Within LAK with a full core hole on r2SCAN geometries, an O atom (of a hydroxyl; neighbours Ga at 1.89 Å (which has 5 O), In at 2.08 Å (5 O); H at 1.013 Å; 1.01 Å from the defect) at interstitial H (charge +1; as a hydroxyl; nearest metals Ga at 2.5 Å, In at 2.6 Å, In at 2.7 Å, In at 2.9 Å and Ga at 2.9 Å) in amorphous form of InGaZnO4 (broadening = 1 eV, energy calibrated to expt. ZnO peak) (remark: not checked against measurements; a learned potential made the glass; includes a lasting rearrangement of the glass) is found to have an oxygen K-edge photoabsorption cross section at peak 1 of 3 of 0.84 Mb, a σ_peak (O K-edge, 2nd of 3 peaks) of 1.12 Mb and a σ_peak (O K-edge XAS, peak 3 of 3) of 0.45 Mb.